Computed values

aqueous cleavage of the Si-Si bond of SiF3-SiH2PH2 (a cluster model of phosphorus-doped silicon) by HF, 3 further explicit waters, etchant at 1 mol/L, associative path
functional: B3LYP-D4/C-PCM
remark: this method missed its lab check
Gibbs energy rise at 25 °C (between the two points that set ωB97M-V's barrier): 131.5 kJ/mol

the gas-phase abstraction SiCl(CH3)3 + CH3 → Si(CH3)3 + CH3Cl
functional: PBE0-D3(BJ)//ωB97X-D3(BJ)
remark: the same calculation in ωB97M-V missed its lab check on activation energies
activation enthalpy at 298 K (from separated reactants, doublet path): 142.4 kJ/mol

diamond-cubic Ge in Fd-3m, Co on Ge's site, at the measured lattice, charge 0, spin 1/2, about C3v symmetry, nucleus: Co with 4 Ge at 2.35 to 2.38 Å, part of the defect and with the most spin
functional: DD-PBE0 on HSE06 geometries
remark: not checked against measurements; may be spin-contaminated
quadrupole coupling eQVzz/h of ⁵⁹Co: -27.3 MHz

diamond cubic Si in Fd-3m, Pt on Si's site next to Sn on Si's site, charge +2, atom: Sn with 3 Si at 2.55 to 2.56 Å and 1 Pt at 2.59 Å, part of the defect
functional: r2SCAN ΔSCF
remark: such values missed their lab check, which had only other elements; one k-point can split like atoms by about 0.3 eV; less sure, as charge may have moved towards the hole
core-level Sn 3d binding-energy shift (relative to Sn on Si's site at charge 0): 0.75 eV
final-state (screening) part of the Sn 3d shift (relative to Sn on Si's site at charge 0): -0.16 eV

Al3InAs4 in P-43m, N_{As} defect, an ordered alloy, with the pure elements as reservoirs
functional: DFT-HSE06
remark: not checked against measurements
formation energy with Fermi level in mid gap: 0.75 eV
most stable charge with Fermi level in mid gap: 0.00 e
formation energy with Fermi level at valence band top (charge 0): 0.75 eV
formation energy with Fermi level at valence band top (charge -2): 4.98 eV

zinc-blende boron nitride, substitutional Zn impurity at the B site, charge 0, spin 1/2, about C3v symmetry, nucleus: Zn with 4 N at 1.80 to 1.86 Å, part of the defect, 1.86 Å from the atom with the most spin
functional: r2SCAN on HSE06 geometries
quadrupole coupling eQVzz/h of ⁶⁷Zn: 49.7 MHz
net spin on the atom (in its Voronoi cell): 0.089 electrons

m-zirconium oxide, C_{O}–Sr_{Zr} complex, charge 0, on the O site with 3 Zr at 2.05 to 2.16 Å, atom: Zr with 6 O at 1.96 to 2.33 Å and 1 C at 2.18 Å, 2.2 Å from the defect
functional: PBEsol ΔSCF on r2SCAN geometries
remark: such values missed their lab check, which had only other elements
core-level Zr 3d binding-energy shift (relative to the perfect crystal): -0.79 eV

monoclinic HfO2 in P21/c, Ca on Hf's site next to Si on Hf's site, charge -1, spin 1/2, about C1 symmetry, nucleus: Hf with 7 O at 1.99 to 2.27 Å, 2.24 Å from the atom with the most spin
functional: r2SCAN on HSE06 geometries
remark: this charge is never the stable one
net spin on the atom (in its Voronoi cell): -0.013 electrons

thermal ALD of CuAl2 on Al/Cu-terminated θ-CuAl2(101) from Cu(acac)2, then Al(CH3)2Cl, then H2, doses: 10 Pa for 2 s then 100 Pa for 10 s then 100 Pa for 10 s, with 5 s purges, acac: acetylacetonate
functional: a mean-field microkinetic model on r2SCAN+rVV10//rev-vdW-DF2 (worse than guessing on published processes)
remark: this model missed its lab check; growth from the precursor alone may be false; the precursor already loosens a ligand as it lands; the model has no sink for the precursor's carbon, so any that stays limits growth; saturation is unsure, as dense layers rebuild the surface; no growth of CuAl2, with solid C favoured; that may be false, as this functional puts deposition too far uphill; the co-reactant alone keeps depositing its own metal; not yet steady
net Al growth per cycle (200 °C): 0.00 atoms/nm²
net Cu growth per cycle (200 °C): 0.0064 atoms/nm²

hydroxyl-covered (0001) face of alpha-Al2O3 bearing 15.3 bridged OH groups per square nanometre, C atom (bonded to 3 H and N; one of 3 alike) of intact adsorbed AlH3(NMe3), coverage 0.73 per nm²
functional: PBEsol ΔSCF on r2SCAN+rVV10 geometries
remark: its lab check passed, but had no case like this
core-level C 1s binding energy (from the vacuum level of the adsorbate-free surface, calibrated to one measured line): 290.85 eV

MoHCp(CO)3 adsorbed on Mo(110) precovered with 1.7 (Cp) per nm², 1.75 nm² cell
functional: r2SCAN+rVV10//rev-vdW-DF2
remark: the same calculation in rev-vdW-DF2 missed its lab check on clean surfaces; an adsorbed state may be short-lived; it may split as it lands
adsorption energy (negative if bound): -6.19 eV

aqueous cleavage of the Si-Si bond of Si(OH)2-Si on an edge of a ten-atom silicon cage capped with H, as on a (100) face (a cluster model of silicon), by F⁻ with NH4⁺, 3 further explicit waters, etchant at 1 mol/L, its parts already together, associative path
functional: ωB97M-V/SMD//B3LYP-D4
remark: this method missed its lab check
Gibbs energy barrier at 25 °C (largest rise from the reactants or any minimum reached first): 33.2 kJ/mol
log10 of the Eyring rate per bond in s⁻¹ (25 °C, 1 mol/L of preassociated etchant): 7.0